[r2SCAN meta-GGA] Ga2MoTa8Ge (Cccm, No. 66), (100) facet: E_surf = 2.28 J m⁻²
[r2SCAN meta-GGA] Al4Hf3C6 (R-3m, No. 166), (0001) facet: E_surf = 1.17 J m⁻²
[r2SCAN meta-GGA] Ga6O3N4 (Imm2, No. 44), (110) facet: E_surf = 1.53 J m⁻²
[r2SCAN meta-GGA] TiZnN2 (P3m1, No. 156), (01-11) facet (remark: may be polar): E_surf = 1.52 J m⁻²